HSE06@PBE gives an atomically thin sheet of ordered PbS0.5Se0.5 (-2% uniaxial strain in its plane, at right angles to a shortest lattice vector) (remark: doubtful) an ionization potential of 4.63 eV.
HSE06 gives an atomically thin sheet of GeBi2Se2Te2 (remark: doubtful) an ionization potential of 5.54 eV.
PBEsol predicts that an atomically thin sheet of Sn2HfSe6 has an ionization potential of 5.82 eV.
LDA predicts that an atomically thin sheet of PbO (on the lattice of SnO) has an ionization potential of 5.21 eV.
PBE0 gives an atomically thin sheet of ordered Mg0.5Cd0.5I2 an ionization potential of 7.28 eV.
PBEsol predicts that an atomically thin sheet of Sb2Se2Te (remark: doubtful) has an ionization potential of 5.41 eV.
PBE predicts that an atomically thin sheet of HfSe2 has an ionization potential of 5.75 eV.
r²SCAN+rVV10 gives an atomically thin sheet of HfVTiS6 an ionization potential of 6.15 eV.
r2SCAN gives an atomically thin sheet of HfSSe an ionization potential of 6.01 eV.
PBE gives an atomically thin sheet of Ga5InTe5Se (+1.5% biaxial strain in its plane) (remark: doubtful) an ionization potential of 5.34 eV.
HSE06 predicts that a sheet of W2Se3S (remark: doubtful) has an ionization potential of 5.48 eV.
HSEsol gives an atomically thin sheet of BAs an ionization potential of 5.23 eV.